Simulation summary

orthorhombic Mn2 O5 P1 [Pnma, #62]
functional: r2SCAN+U
zz component of the P electric-field-gradient tensor in its principal axis system: -1.60 ×10²¹ V/m²
EFG asymmetry parameter η at the P site: 0.13

tetragonal Bi2 Hf1 Ni4 Sb2 Zr2 [I4̄2m, #121]
functional: r2SCAN
zz component of the Bi electric-field-gradient tensor in its principal axis system: 21.3 ×10²¹ V/m²
EFG asymmetry parameter η at the Bi site: 0.39
abs(CQ) for Bi: 217 MHz
max. NQR freq. (Bi): 35.7 MHz
zz component of the Sb electric-field-gradient tensor in its principal axis system: -8.49 ×10²¹ V/m²
EFG asymmetry parameter η at the Sb site: 0.81

triclinic Br8 K1 Na1 Np2 [P1̄, #2]
functional: r2SCAN+U
zz component of the K electric-field-gradient tensor in its principal axis system: 1.21 ×10²¹ V/m²
EFG asymmetry parameter η at the K site: 0.43
abs(CQ) for K: 1.77 MHz
max. NQR freq. (K): 0.910 MHz
zz component of the Na electric-field-gradient tensor in its principal axis system: 0.79 ×10²¹ V/m²
EFG asymmetry parameter η at the Na site: 0.30

C11H14Cl2N2Sn [P-1]
functional: r2SCAN+rVV10
zz component of the Sn electric-field-gradient tensor in its principal axis system: -49.4 ×10²¹ V/m²
EFG asymmetry parameter η at the Sn site: 0.07

tetragonal O1 P1 Sb1 Sr4 [I4mm, #107]
functional: r2SCAN+rVV10
zz component of the O electric-field-gradient tensor in its principal axis system: 2.78 ×10²¹ V/m²
EFG asymmetry parameter η at the O site: 0.00
abs(CQ) for O: 1.72 MHz
max. NQR freq. (O): 0.517 MHz

triclinic Mn8 Nb3 V1 [P1, #1]
functional: r2SCAN
zz component of the V electric-field-gradient tensor in its principal axis system: -1.89 ×10²¹ V/m²
EFG asymmetry parameter η at the V site: 0.23
abs(CQ) for V: 2.37 MHz
max. NQR freq. (V): 0.505 MHz

triclinic Hf1 Nb3 Ti2 [P1̄, #2]
functional: r2SCAN
zz component of the Hf electric-field-gradient tensor in its principal axis system: -5.09 ×10²¹ V/m²
EFG asymmetry parameter η at the Hf site: 0.73
abs(CQ) for Hf: 414 MHz
max. NQR freq. (Hf): 83.8 MHz

tetragonal Ga2 In1 Sc2 [P4/mbm, #127]
functional: r2SCAN
zz component of the Sc electric-field-gradient tensor in its principal axis system: -2.65 ×10²¹ V/m²
EFG asymmetry parameter η at the Sc site: 0.82
abs(CQ) for Sc: 14.1 MHz
max. NQR freq. (Sc): 2.81 MHz
zz component of the In electric-field-gradient tensor in its principal axis system: -1.54 ×10²¹ V/m²
EFG asymmetry parameter η at the In site: 0.00

Mg2InGa3 [C2/c]
functional: r2SCAN
zz component of the Mg electric-field-gradient tensor in its principal axis system: 0.26 ×10²¹ V/m²
EFG asymmetry parameter η at the Mg site: 0.66
abs(CQ) for Mg: 1.23 MHz
max. NQR freq. (Mg): 0.344 MHz
zz component of the In electric-field-gradient tensor in its principal axis system: -2.16 ×10²¹ V/m²
EFG asymmetry parameter η at the In site: 0.37

tetragonal Ge1 Mg2 P4 Sn1 [I4̄, #82]
functional: r2SCAN
zz component of the P electric-field-gradient tensor in its principal axis system: -8.88 ×10²¹ V/m²
EFG asymmetry parameter η at the P site: 0.80

tetragonal Ag1 As4 Ca2 Cu3 [P4̄m2, #115]
functional: r2SCAN
zz component of the Ca electric-field-gradient tensor in its principal axis system: 0.96 ×10²¹ V/m²
EFG asymmetry parameter η at the Ca site: 0.04
abs(CQ) for Ca: 0.950 MHz
max. NQR freq. (Ca): 0.204 MHz
zz component of the Ag electric-field-gradient tensor in its principal axis system: -0.97 ×10²¹ V/m²
EFG asymmetry parameter η at the Ag site: 0.00

tetragonal ordered Hg₀.₅Cd₀.₅Se [I4̄2d, #122]
functional: r2SCAN+rVV10
zz component of the Cd electric-field-gradient tensor in its principal axis system: -0.28 ×10²¹ V/m²
EFG asymmetry parameter η at the Cd site: 0.00
zz component of the Se electric-field-gradient tensor in its principal axis system: -5.38 ×10²¹ V/m²
EFG asymmetry parameter η at the Se site: 0.99

rhombohedral Cu8 Mg3 Sc1 [R3m, #160]
functional: r2SCAN
zz component of the Sc electric-field-gradient tensor in its principal axis system: -0.63 ×10²¹ V/m²
EFG asymmetry parameter η at the Sc site: 0.00
abs(CQ) for Sc: 3.36 MHz
max. NQR freq. (Sc): 0.720 MHz

orthorhombic Ba1 Cu1 Lu1 S1 Se2 [Cmcm, #63]
functional: r2SCAN
zz component of the Ba electric-field-gradient tensor in its principal axis system: 2.86 ×10²¹ V/m²
EFG asymmetry parameter η at the Ba site: 0.54
abs(CQ) for Ba: 16.3 MHz
max. NQR freq. (Ba): 8.54 MHz
zz component of the Lu electric-field-gradient tensor in its principal axis system: 2.63 ×10²¹ V/m²
EFG asymmetry parameter η at the Lu site: 0.94

monoclinic Ce1 H8 K1 N4 [C2/c, #15]
functional: r2SCAN
zz component of the K electric-field-gradient tensor in its principal axis system: 1.65 ×10²¹ V/m²
EFG asymmetry parameter η at the K site: 0.55
abs(CQ) for K: 2.41 MHz
max. NQR freq. (K): 1.26 MHz

Ca2Hf3S8 [C2/m]
functional: r2SCAN
zz component of the Ca electric-field-gradient tensor in its principal axis system: -1.93 ×10²¹ V/m²
EFG asymmetry parameter η at the Ca site: 0.51
abs(CQ) for Ca: 1.90 MHz
max. NQR freq. (Ca): 0.397 MHz